DFT results

formula; case; method; remark; result
amorphous 5:1:3 indium-gallium-zinc oxide; "O atom (of a hydroxyl; neighbours In at 2.11 Å (which has 6 O), Zn at 2.13 Å (5 O); H at 1.008 Å; 1.01 Å from the defect) at interstitial H (charge +1; as a hydroxyl; nearest metals In at 2.5 Å, In at 2.6 Å, Zn at 2.6 Å, In at 2.7 Å and Zn at 2.7 Å), 1 eV broadening, energies calibrated against the measured ZnO peak"; r2SCAN with half a core hole; "not checked against measurements; a learned potential made the glass"; "maximum cross-section σ_max of the 1st of 2 O K-edge absorption peaks 0.95 Mb; X-ray absorption cross-section σ at the 2nd of 2 O K-edge peaks 1.38 Mb"
amorphous In-Zn mixed oxide with a molar In-to-Zn ratio of 5:1; Zn atom (bonded to 4 O at 1.94 to 2.06 Å), no defects, quench #6; DFT-r2SCAN; "such values missed their lab check; a learned potential made the glass"; "C_Q (e²qQ/h) of ⁶⁷Zn 11.7 MHz; EFG tensor asymmetry 0.18"